Simulation summary

crystal & symmetry & system & method & remark & ionization energy [eV] \\
\hline
Li$_{2}$TlAsS$_{4}$ (100) & I$\bar{4}$2m & 16.5 Å film & r2SCAN+SOC & - & 6.2 \\
Hf$_{5}$SSe$_{9}$ & Cm & free-standing 2D crystal, 2 layers & r2SCAN+D3(BJ) & - & 5.9 \\
Ca$_{4}$N$_{2}$ClI (11$\bar{2}$0) & R$\bar{3}$m & 5.5 Å film & LDA & - & 2.8 \\
Cd$_{3}$Hg$_{2}$STe$_{4}$ (010) & P1 & 6.7 Å film & r²SCAN & - & 5.4 \\
Mg$_{2}$SeI$_{2}$ & R$\bar{3}$m & free-standing 2D crystal, 2 layers & HSE06+D3 & - & 6.8 \\
Na$_{2}$CdSiSe$_{4}$ (001) & I$\bar{4}$2m & 9.9 Å film & r2SCAN+rVV10 & - & 5.8 \\
La2STe2 & Cmc21 & (100) surface, 9.0 Å film & PBEsol & - & 4.4 \\
Cs2OsO2Cl4 & I4/mmm & (100) surface, 10.8 Å film & r2SCAN+rVV10 & - & 6.0 \\
CsLiCu2Br4 & I222 & (100) surface, 9.8 Å film & PBEsol & - & 5.3 \\
CaBi2O4 & C2/m & (010) surface, 8.8 Å film & r²SCAN & - & 5.0 \\
Hg$_{3}$STe$_{2}$ (100) & I$\bar{4}$m2 & 6.7 Å film & PBEsol & - & 5.0 \\
SnZnSSe & - & free-standing 2D crystal & LDA & doubtful & 5.9 \\